Simulation summary

We ran r²SCAN on a Ga atom (bonded to 5 O; 2.65 Å from the defect) at interstitial H (charge -1; as a hydroxyl; nearest metals In at 2.5 Å, Ga at 2.6 Å, In at 2.8 Å, In at 2.8 Å and Zn at 2.9 Å) in underdense amorphous InGaZnO4 of density 5.53 g/cm³ (remark: such values missed their lab check; a learned potential made the glass; it may ionize in a larger cell; metals trap two of the electrons, and in HSE06 such forms are almost never as stable as charge +1; the sign means little, as η is near 1) and found that its ⁷¹Ga quadrupolar coupling constant C_Q is 12.7 MHz and its asymmetry parameter η of the electric field gradient tensor is 0.97.
When the reaction O-H* + SiH3(NiPr2) → O-SiH2(NiPr2)* + H2 (SiH3(NiPr2) = (diisopropylamino)silane) on methylated amorphous SiO2 with 2.8 Si-CH3/nm² and 1.4 OH/nm² (model of SiOCH) (1.45 nm² cell, gas at 10 Pa) is calculated with transition-state theory on rev-vdW-DF2//r2SCAN+rVV10 (remark: this method missed its lab check on sticking probabilities; one patch of a glass that a learned potential made; the slab may have a lower form; with estimated vibrations), the log10(r_net / s⁻¹) per site at 150 °C, competing reactions neglected is -13.5, the log10(r_net / s⁻¹) per site at 250 °C, competing reactions neglected is -11.5, the log10(r_net / s⁻¹) per site at 350 °C, competing reactions neglected is -10.1 and the log10(r_net / s⁻¹) per site at 450 °C, competing reactions neglected is -9.1.